Simulation summary

We ran r2SCAN ΔSCF on r2SCAN+rVV10 geometries on an O atom (in a molecule with no bond to the surface; bonded to H and C; donating an H bond to O) of intact adsorbed CF3COOH on (101)-oriented α-cristobalite SiO$_{2}$ with surface concentrations of 2.4 × 10¹⁴ OSi(CH3)3/cm² and 2.4 × 10¹⁴ OH/cm² (areal coverage of 0.61 per square nanometer) (remark: its lab check passed, but had no case like this; one of several forms of this termination; at best metastable, as a reacted form is lower) and found that its BE(O 1s) relative to E$_{vac}$ of the surface prior to adsorption (single-line experimental calibration) is 539.28 eV, its O 1s CLS relative to the substrate component is 2.01 eV, its O 1s core-level shift excluding final-state screening, relative to the same line of the substrate is 1.73 eV and its final-state contribution to the O 1s core-level shift relative to the substrate peak is 0.28 eV.
We ran r2SCAN + T-matrix and Boltzmann transport on Al-site Co (Co$_{Al}$) in AlN (1 × 10^20 defects per cm^3, each with charge +1 and 5 unpaired electrons, no phonon scattering by free carriers) (remark: this method missed its lab check on dopants that give free carriers; the defect's scattering is probably a little low; leaves out scattering by the defect's spin or reorientation) and found that its average phonon-defect relaxation rate 1/τ at 2 THz, force-constant change only is 0.095 ns⁻¹, its average phonon-defect relaxation rate 1/τ at 3 THz, force-constant change only is 0.44 ns⁻¹, its average phonon-defect relaxation rate 1/τ at 4 THz, force-constant change only is 1.3 ns⁻¹, its average phonon-defect relaxation rate 1/τ at 6 THz, force-constant change only is 5.6 ns⁻¹, its average phonon-defect relaxation rate 1/τ at 8 THz, force-constant change only is 26 ns⁻¹ and its average phonon-defect relaxation rate 1/τ at 12 THz, force-constant change only is 43 ns⁻¹.